Calculated properties

Compound; Space group; Functional; Reflectance (450 nm) [%]; Reflectance (550 nm) [%]; Reflectance (633 nm) [%]; Reflectance (650 nm) [%]
Al8 Cu1 Y2; P4/mmm; DFT (r2SCAN); 63; 60; 55; 55
Bi3 Pd7; C2/m; DFT (r2SCAN); 60; 61; 63; 63
Ba2CuIO6; I4/mmm; DFT (r2SCAN); 8; 20; 22; 23
thallium (Tl); Fm-3m; DFT (r2SCAN); 78; 73; 78; 79
Mo1 V3 W1; C2/m; DFT (r2SCAN); 56; 58; 59; 60
Ag1 Cu4 Ge3 La2; P-4m2; DFT (r2SCAN); 47; 47; 51; 52
Au1 Pt1 Sb1; C2/m; DFT (r2SCAN); 56; 65; 68; 69
Pd3 Sn1 Sr4; Pmm2; DFT (r2SCAN); 41; 45; 44; 44
Co4 La1 P4 Y1; P4/mmm; DFT (r2SCAN); 40; 43; 46; 46
AuCu3-type GdSn₃; -; DFT (r2SCAN); 69; 71; 71; 72
La1 Pt2 Sc1 Si2; P-3m1; DFT (r2SCAN); 41; 44; 42; 43
ScHfNb; P4/nmm; DFT (r2SCAN); 46; 50; 56; 57
Pt5 Si1; C2/m; DFT (r2SCAN); 55; 62; 65; 66
Mn1 Nb3 Ta4; P4/mmm; DFT (r2SCAN); 52; 55; 59; 60
Ni2RhSe6; C2/m; r2SCAN+rVV10; 53; 55; 61; 61
La4RhSi; C2/c; DFT (r2SCAN); 52; 56; 56; 56
Pd1 S1 Se2 Y4; P2/m; DFT (r2SCAN); 31; 29; 34; 35
V6CoPd; Pm-3; DFT (r2SCAN); 60; 68; 73; 73
Ca5 Pd4 Pt1; P4/mmm; DFT (r2SCAN); 49; 68; 75; 75
As2 Ba1 Co1 Ru1; I-4m2; DFT (r2SCAN); 36; 42; 45; 45
In1 Pd12 Y3; P4/mmm; DFT (r2SCAN); 56; 52; 49; 48
AgInBi; F-43m; r2SCAN+rVV10; 68; 70; 78; 79
CaLa6In5; Immm; DFT (r2SCAN); 54; 57; 58; 58
Al1 Pd1 Tb1; P-62m; DFT (r2SCAN); 49; 48; 52; 52
Ca1 Ga1 Ir2 La1; Imm2; DFT (r2SCAN); 42; 45; 50; 51
HfNb2Ga; Cmcm; DFT (r2SCAN); 50; 59; 60; 60
Y4SiTeS2; P2/m; DFT (r2SCAN); 29; 31; 34; 33
In1 La1 Sn1 Y1; Amm2; DFT (r2SCAN); 45; 48; 47; 47
Pd8Sn2Se; C2/m; DFT (r2SCAN); 48; 57; 60; 60
Al1 Fe2 Ga1 Rh2 Zr2; P-4m2; DFT (r2SCAN); 48; 45; 43; 43
Ag3 Ca2 Zn1; Cm; DFT (r2SCAN); 72; 74; 72; 72
Mg1 Mn1 Pt2; P4/mmm; DFT (r2SCAN); 49; 54; 57; 58